First-principles data

Calculations on the reaction CH3CH(CH3)OH* → CH3C(CH3)OH* + H* on Ru(0001) precovered with 1.3 hfac per nm² (1.59 nm² cell, hfac: hexafluoroacetylacetonate) with optB88-vdW//rev-vdW-DF2 (remark: the same calculation in rev-vdW-DF2 missed its lab check on clean surfaces' barriers; the clean surface's cell may differ in width) yield an energy of the transition state less that on the clean surface, both relative to the gas of -0.46 eV.